{"formula": "Si at a Ni site of the [001] Σ5 (210) symmetric tilt grain boundary in C1 (CaF2-type) NiSi2", "case": "occupying an Ni lattice site 1.4 Å away from the interface plane, one antisite in 1.30 nm²", "xc": "r2SCAN", "remark": "not checked against measurements", "segregation energy from substitutional solution in the NiSi2 bulk (negative when the solute is bound) [eV]": -1.57}